Calculated properties

heterobilayer with MoS2 on top of polar CuInP2Se6, 2×2 on 1×1 cells, the polar layer strained to fit
functional: r2SCAN+rVV10
remark: not checked against measurements
biaxial strain of the CuInP2Se6 layer: -1.14 %
magnitude of the electrostatic potential step across a lone CuInP2Se6 layer on this lattice: 0.375 V
biaxial strain of the MoS2 layer: 0.00 %